Calculations on NiRuIrSi₃ (space group #6) with GGA-PBEsol yield a mean density of states in a window of roughly ±0.4 eV centred on EF of 0.417 states/eV per atom.
Calculations on NbHf₃Se₈ (space group #187) with MS-PBEl yield a mean density of states in a window of roughly ±0.4 eV centred on EF of 0.382 states/eV per atom.
With r²SCAN, we obtain for Ag₅Cr (space group #12) a mean density of states in a window of roughly ±0.4 eV centred on EF of 0.316 states/eV per atom and a maximum local spin moment of 4.075 μ_B.
Calculations on Ag₂CoSc₃ (space group #65) (ε_biax = +1.2% in the (001) plane) with GGA-PBEsol yield a mean density of states in a window of roughly ±0.4 eV centred on EF of 0.787 states/eV per atom, an E_strained − E_unstrained of 1.749 meV per atom and a mean in-plane normal stress in the tension-positive convention of 1.481 GPa.
Calculations on Co₈Fe₂WNb (space group #115) with GGA-PBEsol yield a mean density of states in a window of roughly ±0.4 eV centred on EF of 1.298 states/eV per atom, a spin polarisation near the Fermi level of -50.12 % and a maximum local spin moment of 2.617 μ_B.
With LDA, we obtain for Hf3TaS2Te5Se (space group Pm) (+3% biaxial strain in the (010) plane, other dimensions held) a mean density of states in a window of roughly ±0.4 eV centred on EF of 0.420 states/eV per atom.
With r2SCAN+D3(BJ), we obtain for Ti₂Se₃Te (space group #187) (ε_[0001] = -1.2%, uniaxial) a mean density of states in a window of roughly ±0.4 eV centred on EF of 0.546 states/eV per atom, an E_strained − E_unstrained of 0.567 meV per atom and a stress along the uniaxial loading direction (positive for tension) of -0.477 GPa.
With optB86b-vdW, we obtain for ZnFe₃ (space group #166) (ferromagnetic order) a mean density of states in a window of roughly ±0.4 eV centred on EF of 1.072 states/eV per atom, a spin polarisation near the Fermi level of -42.50 % and a maximum local spin moment of 2.522 μ_B.
With GGA-PBEsol, we obtain for Ti₂SrO₄ (space group #63) a mean density of states in a window of roughly ±0.4 eV centred on EF of 0.429 states/eV per atom.
With GGA-PBEsol, we obtain for ZrB₁₂ (zirconium dodecaboride) (space group #225) (ε_biax = +2.4% in the (111) plane) a mean density of states in a window of roughly ±0.4 eV centred on EF of 0.104 states/eV per atom, an E_strained − E_unstrained of 16.80 meV per atom and a mean in-plane normal stress in the tension-positive convention of 13.96 GPa.
Calculations on RhW₂Ti₃ (space group #139) (I4/mmm ordering, 67% unlike pairs) with GGA-PBEsol yield a mean density of states in a window of roughly ±0.4 eV centred on EF of 0.903 states/eV per atom and an energy relative to the ordered P4/mmm structure of 15.87 meV per atom.
With GGA-PBEsol, we obtain for Al₂NiIr₂MnZr₂ (space group #42) a mean density of states in a window of roughly ±0.4 eV centred on EF of 0.559 states/eV per atom.